formula & functional & remark & result \\
\hline
reaction Ti(N(CH3)2)2(NH2)Cl2* → Ti(N(CH3)2)2Cl2* + NH2* on N/Ti-terminated TiN(100) & rev-vdW-DF2 & - & r(Ti···N) of the scissile bond in the transition structure 3.36 angstrom; imaginary frequency of the transition state (magnitude, rigid slab) 123 cm^-1; net adsorbate charge at the transition state from Bader analysis -1.13 e; zero-point energy contribution to the forward activation barrier -0.03 eV \\
reaction Ti(CH3NCH2)(N(CH3)2)3* → Ti(N(CH3)2)3* + CH3NCH2* on Si-terminated C49-TiSi2(021) (axes a < c < b) & rev-vdW-DF2 & the saddle has no imaginary mode on a rigid slab; the barrier may be too low, as DFT didn't follow the whole path & r(Ti···N) of the scissile bond in the transition structure 3.13 angstrom; net adsorbate charge at the transition state from Bader analysis -1.60 e; zero-point energy contribution to the forward activation barrier -0.02 eV \\